Simulation summary

formula	space group	system	method	closest nitrogen–phosphorus distance, charge state +2 [Å]	closest nitrogen–phosphorus distance, charge state 0 [Å]	closest nitrogen–phosphorus distance, charge state -1 [Å]
ordered Ga0.25Al0.75P	No. 215	interstitial nitrogen (N_i), an ordered alloy	r2SCAN meta-GGA	1.65	1.66	1.71